Simulation summary

amorphous SiO$_{2}$ surface with an OH density of 4.1 nm⁻², reaction O-H* + B2H6 → O-BH2* + BH3* + H2 (with further changes of bonds), 1.45 nm² surface unit cell, gas-phase pressure of 10 Pa / transition-state theory on optB88-vdW//r2SCAN+rVV10 (remark: r2SCAN+rVV10 missed its lab check on sticking probabilities; one patch of a glass that a learned potential made; other bonds change too; the slab has a lower form) / log10 of the net turnover frequency in s⁻¹ at 150 °C, neglecting competing reactions -5.2 / log10 of the net turnover frequency in s⁻¹ at 250 °C, neglecting competing reactions -4.1 / log10 of the net turnover frequency in s⁻¹ at 350 °C, neglecting competing reactions -3.2 / log10 of the net turnover frequency in s⁻¹ at 450 °C, neglecting competing reactions -2.6